DFT results

When an unsupported 6-cation-layer (010) slab cleaved from ferroelectric o-Hf₀.₅Zr₀.₅O₂ (Pca21) (polar axis along c, alternating Hf and Zr planes, 2 HCl adsorbed per 27 Å² surface cell on each side) is calculated with LDA on r2SCAN+rVV10 geometries (remark: not checked against measurements; sensitive to the arrangement of H), the magnitude of the vacuum-level offset between the two faces is 0.00 eV.